Simulation summary

With Meep, on r2SCAN+rVV10, we obtain for MnGa2 [P-1] (gap: HSE06, wavelength: 365, period: 100, width: 30, height: 150) a wire-grid polarizer extinction ratio at 365 nm of 37.9 dB and a wire-grid polarizer transmittance at 365 nm of 66 %.

Calculations on GdTaB4 [P6/mmm] with Meep, on r2SCAN yield a wire-grid polarizer extinction ratio at 365 nm of 28.6 dB and a wire-grid polarizer transmittance at 365 nm of 65 %.

With Meep, on r2SCAN with the gap of HSE06, we obtain for LiLa2RuO6 [P21/c] a wire-grid polarizer extinction ratio at 365 nm of 3.0 dB and a wire-grid polarizer transmittance at 365 nm of 90 %.

With Meep, on PBEsol, we obtain for ScCuIn2 [Cmcm] (gap: HSE06, wavelength: 365, period: 100, width: 30, height: 150) a wire-grid polarizer extinction ratio at 365 nm of 34.4 dB and a wire-grid polarizer transmittance at 365 nm of 68 %.

Calculations on Ba2O [P4/nmm] with Meep, on r2SCAN yield a wire-grid polarizer extinction ratio at 365 nm of 0.2 dB and a wire-grid polarizer transmittance at 365 nm of 48 %.

Calculations on MnP-type MoAs with Meep, on r2SCAN yield a wire-grid polarizer extinction ratio at 365 nm of 38.1 dB and a wire-grid polarizer transmittance at 365 nm of 63 %.

With Meep, on r2SCAN, we obtain for HfTaN [P3m1] a wire-grid polarizer extinction ratio at 365 nm of 28.3 dB and a wire-grid polarizer transmittance at 365 nm of 65 %.

With Meep, on r2SCAN+rVV10, we obtain for TcAl3 [Immm] a wire-grid polarizer extinction ratio at 365 nm of 50.0 dB and a wire-grid polarizer transmittance at 365 nm of 60 %.

With Meep, on r2SCAN, we obtain for Ni2CrSe4 [C2/m] (gap: HSE06, wavelength: 365, period: 100, width: 30, height: 150) a wire-grid polarizer extinction ratio at 365 nm of 21.2 dB and a wire-grid polarizer transmittance at 365 nm of 65 %.

Calculations on ScTe5 [Cmcm] with Meep, on r2SCAN+rVV10 yield a wire-grid polarizer extinction ratio at 365 nm of 21.0 dB and a wire-grid polarizer transmittance at 365 nm of 67 %.

Calculations on Sc6SbSe4 [Cmcm] (gap: HSE06, wavelength: 365, period: 100, width: 30, height: 150) with Meep, on PBEsol yield a wire-grid polarizer extinction ratio at 365 nm of 17.3 dB and a wire-grid polarizer transmittance at 365 nm of 68 %.

With Meep, on r2SCAN, we obtain for Hf4NiAs [I422] a wire-grid polarizer extinction ratio at 365 nm of 25.0 dB and a wire-grid polarizer transmittance at 365 nm of 65 %.

Calculations on Sr12Co10O27 [P1] with Meep, on r2SCAN+U with the gap of HSE06 yield a wire-grid polarizer extinction ratio at 365 nm of 2.6 dB and a wire-grid polarizer transmittance at 365 nm of 90 %.

Calculations on KPr3Te4 [P63/mmc] with Meep, on r2SCAN yield a wire-grid polarizer extinction ratio at 365 nm of 12.8 dB and a wire-grid polarizer transmittance at 365 nm of 74 %.

With Meep, on r2SCAN, we obtain for TiGaSi [Cmcm] a wire-grid polarizer extinction ratio at 365 nm of 40.0 dB and a wire-grid polarizer transmittance at 365 nm of 63 %.

Calculations on Ba3Ge2N2 [P21/m] with Meep, on r2SCAN+rVV10 yield a wire-grid polarizer extinction ratio at 365 nm of 17.4 dB and a wire-grid polarizer transmittance at 365 nm of 69 %.